Computed values

monoclinic Ho2Mo2C3 [C2/m]
functional: r²SCAN
stiffness coefficient c44: 75.8 GPa
stiffness coefficient c55: 78.2 GPa
stiffness coefficient c66: 88.9 GPa
stiffness coefficient c15: -33.8 GPa
stiffness coefficient c25: 3.1 GPa
stiffness coefficient c35: 2.0 GPa

Mg5RhPt4 [P4/mmm]
functional: r²SCAN
DOS at EF: 0.30 per eV per atom

tetragonal HfPdZn [P4/mmm]
functional: r²SCAN
Bader volume averaged over Hf sites: 14.7 Å^3
Bader volume averaged over Pd sites: 19.7 Å^3
Bader volume averaged over Zn sites: 15.2 Å^3

triclinic WP4O13 [P-1]
functional: r2SCAN+rVV10
in-plane electron mass: 1.6 m₀
me* (DOS): 8.1 m₀
Nc at 300 K: 5.7e+20 cm⁻³
energy offset of the second conduction band from the first: 0.01 eV
hole effective mass: 11 m₀
in-plane hole effective mass: 14 m₀

trirutile copper(II) tantalate
functional: HSE06
me* (lightest direction): 0.96 m₀
largest eigenvalue of the electron effective-mass tensor: 5.2 m₀
me* (DOS): 1.9 m₀
Nc at 300 K: 6.7e+19 cm⁻³
hole effective mass: 1.4 m₀
minimum hole effective mass over all directions: 1.2 m₀

trigonal LaZrPd2Sb2 [P-3m1]
functional: r²SCAN
modulus of the zirconium nuclear quadrupole coupling e²Qq/h: 2.08 MHz
highest ν_NQR(Zr): 0.624 MHz
palladium electric field gradient (Vzz): 1.57 ×10²¹ V/m²
electric field gradient asymmetry η at the palladium nucleus: 0.18
modulus of the palladium nuclear quadrupole coupling e²Qq/h: 25.0 MHz
highest ν_NQR(Pd): 7.45 MHz

triclinic NbSeSBr2 [P-1]
functional: r2SCAN+rVV10
minimum Se–S interatomic distance: 2.16 Å
minimum Nb–S interatomic distance: 2.48 Å
minimum Nb–Br interatomic distance: 2.74 Å

rhombohedral AgScS2 [R3m]
functional: r²SCAN
minimum Ag–S interatomic distance: 2.42 Å
minimum Sc–S interatomic distance: 2.55 Å